Simulation summary

Task: estimate the scalar-relativistic r2SCAN result for a pair of neutral Ti and Ga atoms in vacuum (lowest electronic state found, classical scattering by the repulsive part of the potential, by centre-of-mass energy) (remark: not checked against measurements).
Answer: momentum transfer cross-section σ_mt at a collision energy of 100 eV 3.60 Å², momentum transfer cross-section σ_mt at a collision energy of 300 eV 2.14 Å², momentum transfer cross-section σ_mt at a collision energy of 1000 eV 1.08 Å² and momentum transfer cross-section σ_mt at a collision energy of 3000 eV 0.555 Å²

Q: What does scalar-relativistic MP2 give for a pair of neutral Li and Tl atoms in vacuum (lowest electronic state found, classical scattering by the repulsive part of the potential, by centre-of-mass energy) (remark: not checked against measurements)?
A: The momentum transfer cross-section σ_mt at a collision energy of 100 eV is 2.43 Å², the momentum transfer cross-section σ_mt at a collision energy of 300 eV is 1.28 Å² and the momentum transfer cross-section σ_mt at a collision energy of 1000 eV is 0.565 Å².

Task: estimate the scalar-relativistic r2SCAN result for an isolated pair of neutral O and Zn atoms (lowest electronic state found, classical scattering by the repulsive part of the potential, by centre-of-mass energy) (remark: not checked against measurements).
Answer: momentum transfer cross-section σ_mt at a collision energy of 100 eV 2.23 Å², momentum transfer cross-section σ_mt at a collision energy of 300 eV 1.27 Å², momentum transfer cross-section σ_mt at a collision energy of 1000 eV 0.617 Å² and momentum transfer cross-section σ_mt at a collision energy of 3000 eV 0.279 Å²

Q: What does scalar-relativistic CCSD(T) give for an isolated pair of neutral Na and Mg atoms (lowest electronic state found, classical scattering by the repulsive part of the potential, by centre-of-mass energy) (remark: not checked against measurements)?
A: The momentum transfer cross-section σ_mt at a collision energy of 100 eV is 2.31 Å², the momentum transfer cross-section σ_mt at a collision energy of 300 eV is 1.26 Å², the momentum transfer cross-section σ_mt at a collision energy of 1000 eV is 0.499 Å² and the momentum transfer cross-section σ_mt at a collision energy of 3000 eV is 0.199 Å².

Task: estimate the scalar-relativistic Hartree-Fock result for a pair of neutral F and S atoms in vacuum (lowest electronic state found, classical scattering by the repulsive part of the potential, by centre-of-mass energy) (remark: not checked against measurements).
Answer: momentum transfer cross-section σ_mt at a collision energy of 100 eV 2.06 Å², momentum transfer cross-section σ_mt at a collision energy of 300 eV 1.24 Å², momentum transfer cross-section σ_mt at a collision energy of 1000 eV 0.528 Å² and momentum transfer cross-section σ_mt at a collision energy of 3000 eV 0.210 Å²

Q: What does scalar-relativistic MP2 give for a pair of neutral Sb and Hg atoms in vacuum (lowest electronic state found, classical scattering by the repulsive part of the potential, by centre-of-mass energy) (remark: not checked against measurements)?
A: The momentum transfer cross-section σ_mt at a collision energy of 100 eV is 5.84 Å² and the momentum transfer cross-section σ_mt at a collision energy of 300 eV is 3.90 Å².

Q: What does scalar-relativistic MP2 give for a pair of neutral Na and Au atoms in vacuum (lowest electronic state found, classical scattering by the repulsive part of the potential, by centre-of-mass energy) (remark: not checked against measurements; less sure, as one determinant describes the pair poorly)?
A: The momentum transfer cross-section σ_mt at a collision energy of 100 eV is 3.81 Å², the momentum transfer cross-section σ_mt at a collision energy of 300 eV is 2.29 Å² and the momentum transfer cross-section σ_mt at a collision energy of 1000 eV is 1.18 Å².

Q: What does scalar-relativistic PBE0 give for a pair of neutral Na and Rb atoms in vacuum (lowest electronic state found, classical scattering by the repulsive part of the potential, by centre-of-mass energy) (remark: not checked against measurements)?
A: The momentum transfer cross-section σ_mt at a collision energy of 100 eV is 3.43 Å², the momentum transfer cross-section σ_mt at a collision energy of 300 eV is 1.88 Å², the momentum transfer cross-section σ_mt at a collision energy of 1000 eV is 0.923 Å² and the momentum transfer cross-section σ_mt at a collision energy of 3000 eV is 0.416 Å².